Computed values

When trigonal Mg3Zn5O8 in P3m1, #156 (+3% uniaxial strain along [1-100], other dimensions held) is calculated with PBEsol, the average nearest-neighbor distance is 1.994 Å, the distance from zinc to the closest atom in its first coordination shell is 1.995 Å and the maximum first-shell Zn–neighbour separation r_max is 2.009 Å.

When PtNiCu3 in P3m1 (on the lattice of PtNiAl3) is calculated with PBEsol, the average nearest-neighbor distance is 2.460 Å and the d_avg (Cu site to first-shell neighbours) is 2.681 Å.

We ran PBE on PtNiTe2 in P-3m1 (+1.5% uniaxial strain along [1-100], other dimensions held) and found that its average nearest-neighbor distance is 2.718 Å, its distance from tellurium to the closest atom in its first coordination shell is 2.726 Å and its maximum first-shell Te–neighbour separation r_max is 2.834 Å.

We ran PBE on cubic VFeIrGe in F-43m, #216 (on the lattice of VFeCoGe) and found that its average nearest-neighbor distance is 2.487 Å and its average distance from the Ir site to its 8 nearest neighbors is 2.487 Å.

We ran PBE on orthorhombic Pt2NiGe2 in Amm2, #38 (+1% uniaxial strain along [100], other dimensions held) and found that its average nearest-neighbor distance is 2.512 Å, its distance from germanium to the closest atom in its first coordination shell is 2.467 Å and its maximum first-shell Ge–neighbour separation r_max is 2.738 Å.

When Tl6TeO6 in R-3 (+2.25% uniaxial strain along [1-100], other dimensions held) is calculated with PBE, the average nearest-neighbor distance is 2.174 Å, the distance from oxygen to the closest atom in its first coordination shell is 1.973 Å and the maximum first-shell O–neighbour separation r_max is 1.981 Å.

When orthorhombic TiSnS4 in Imma, #74 (-4.5% biaxial strain in the (001) plane, other dimensions held) is calculated with PBE, the average nearest-neighbor distance is 2.453 Å, the distance from tin to the closest atom in its first coordination shell is 2.523 Å and the maximum first-shell Sn–neighbour separation r_max is 2.623 Å.

When tetragonal La2CoO4 in I4/mmm, #139 (on the lattice of Nd2CoO4) is calculated with PBE, the average nearest-neighbor distance is 2.106 Å and the average distance from the La site to its 9 nearest neighbors is 2.598 Å.

When a nanosheet of Si3C5 (-1.6% biaxial strain in its plane) is calculated with PBE, the average nearest-neighbor distance is 1.579 Å, the out-of-plane distance between the outermost atoms is 3.267 Å, the distance from carbon to the closest atom in its first coordination shell is 1.370 Å and the maximum first-shell C–neighbour separation r_max is 1.697 Å.

When a nanosheet of HfMoTe4 (+1.6% biaxial strain in its plane) is calculated with r2SCAN (remark: doubtful: the cells may differ in a second way, such as a distortion that only some of them made, so their differences needn't come from the stated change), the average nearest-neighbor distance is 2.797 Å, the out-of-plane distance between the outermost atoms is 3.647 Å, the distance from hafnium to the closest atom in its first coordination shell is 2.865 Å and the maximum first-shell Hf–neighbour separation r_max is 2.892 Å.

We ran PBE on NbWV2O8 in P2/m (+1.5% uniaxial strain along [100], other dimensions held) and found that its average nearest-neighbor distance is 1.978 Å, its distance from oxygen to the closest atom in its first coordination shell is 1.940 Å and its maximum first-shell O–neighbour separation r_max is 2.045 Å.

We ran PBEsol on hexagonal KZnSb in P63mc, #186 (on the lattice of KSnSb) and found that its average nearest-neighbor distance is 2.904 Å and its average distance from the Zn site to its 3 nearest neighbors is 2.530 Å.

We ran PBE on orthorhombic PtGe (+2% uniaxial strain along [010], other dimensions held) and found that its average nearest-neighbor distance is 2.516 Å, its distance from platinum to the closest atom in its first coordination shell is 2.516 Å and its maximum first-shell Pt–neighbour separation r_max is 3.064 Å.

We ran PBEsol on Cu2GaAlO4 in Pnnm (-4.5% biaxial strain in the (001) plane, other dimensions held) and found that its average nearest-neighbor distance is 1.796 Å, its distance from gallium to the closest atom in its first coordination shell is 1.916 Å and its maximum first-shell Ga–neighbour separation r_max is 1.931 Å.

We ran PBE on monoclinic GaAl2P3 in Cm, #8 (+4.5% uniaxial strain along [001], other dimensions held) and found that its average nearest-neighbor distance is 2.403 Å, its distance from gallium to the closest atom in its first coordination shell is 2.406 Å and its maximum first-shell Ga–neighbour separation r_max is 2.476 Å.

We ran PBEsol on a nanosheet of InGaSe2 (on the lattice of InGaS2) and found that its average nearest-neighbor distance is 2.516 Å, its out-of-plane distance between the outermost atoms is 5.246 Å and its average distance from the Se site to its 3 nearest neighbors is 2.516 Å.